Calculated properties

Q: What does HSE06 hybrid DFT give for AgCaCuSb2Sr3 [Pm] (2 + 2 superlattice)?
A: The mean interatomic distance between copper and its 14 nearest neighbouring atoms is 3.604 Å and the mean interatomic distance between silver and its 14 nearest neighbouring atoms is 3.619 Å.